Calculated properties

Formula; Symmetry; System; expt.; Theory; Remark; Result
Al3C; R-3m; (10-17) surface; -; r2SCAN+rVV10; -; specific surface energy 1.51 J/m^2
BaAgScSe3; Cmcm; -; -; HSE; -; calculated band gap 1.74 eV
tetragonal RhMg4LiF12; I4_1md, tetragonal; -; -; r²SCAN; -; calculated band gap 2.41 eV
orthorhombic BeW4B4; Amm2, orthorhombic; -; -; r²SCAN; -; calculated band gap 0.00 eV
monoclinic In31IrSb32(5 1 1) surface; Cm, monoclinic; -; -; r²SCAN; on the IrIn16Sb15 side of (511), next to Ir; "r2SCAN activation energy for dissociation of adsorbed CH4 0.18 eV; CH4 dissociation TS energy (r2SCAN) -0.14 eV; r2SCAN energy of CH4 fragments coadsorbed on neighboring sites -0.51 eV"
orthorhombic ordered In0.5Al0.5N; Pmc2_1, orthorhombic; -; -; r2SCAN+rVV10; -; "mass per unit volume 5.56 g cm⁻³; energy relative to the most stable decomposition products 36 meV/atom; atomization energy per atom 4.87 eV per atom"
monoclinic Ga6Y17GdO36(0 0 1) surface; Cm, monoclinic; -; -; r²SCAN; -; specific surface energy 1.45 J/m^2
trigonal CaSrNaNF2; P3m1, trigonal; -; -; HSE; -; calculated band gap 2.50 eV
orthorhombic Ta2ZrC2; Immm, orthorhombic; -; -; r²SCAN; -; B0 218 GPa
orthorhombic Al2Mg2O5; Pmma, orthorhombic; -; -; HSE; -; "calculated direct band gap 5.99 eV; mass per unit volume 3.61 g cm⁻³; energy relative to the most stable decomposition products 39 meV/atom"
rhombohedral Bi3Sr4F17; R-3, rhombohedral; -; -; r2SCAN+rVV10; -; "shear modulus of elasticity 37 GPa; modulus of elasticity 97 GPa"
K4Ga2O3(O2)2; P-1; -; -; r²SCAN; -; "shear modulus of elasticity 21 GPa; modulus of elasticity 52 GPa"
NiAl2O4; Imma; -; NiAl2O4 (Fd-3m): formation enthalpy = -2.8367 eV/atom (298 K); r2SCAN+U; -; formation enthalpy -2.73 eV per atom
SnSeS; R3m; -; -; vdW-DF-cx; -; formation enthalpy -0.37 eV per atom
AlTaO4; I41md; -; -; HSE; -; calculated direct band gap 4.31 eV
hexagonal Ag35Sr(11-20) surface; P-6m2, hexagonal; -; -; r²SCAN; -; specific surface energy 0.86 J/m^2
orthorhombic AlZnCsF6; Imma, orthorhombic; -; -; r2SCAN+rVV10; -; formation enthalpy -3.39 eV per atom
Rb2PdGeO4; P42/m; (113) surface; -; r²SCAN; perhaps lowered by a distortion; specific surface energy 0.79 J/m^2
trigonal Hf2Sc3RbN6; P-3m1, trigonal; -; -; r²SCAN; -; B0 169 GPa
orthorhombic In9Rh4La11(0 1 0) surface; Cmmm, orthorhombic; -; -; r²SCAN; -; specific surface energy 0.99 J/m^2
tetragonal SnGe2Se6; I-42d, tetragonal; -; -; r²SCAN; -; formation enthalpy -0.33 eV per atom
Mg3AsN; R-3c; -; -; r²SCAN; -; formation enthalpy -0.89 eV per atom
Ru2HfGa; R-3m; -; -; r²SCAN; -; mean atomic volume 15.2 Å³/atom
hexagonal Pd2SbTe2; P6_3/mmc, hexagonal; -; -; r2SCAN+rVV10; -; net magnetization 0.00 μB/atom